Task: estimate the RPBE on rescaled r²SCAN geometries result for argon trapped by the molybdenum vacancy in cubic Mo₃Si in #223 (Ar coordinated by 10 Mo and 4 Si) (remark: not checked against measurements; the small cell strains the interstitial, raising its energy).
Answer: interstitial Ar–vacancy binding energy without zero-point correction (positive = attractive) 6.60 eV and trapping energy of interstitial argon at the vacancy (positive if trapping is favourable, including r2SCAN zero-point energy) 6.62 eV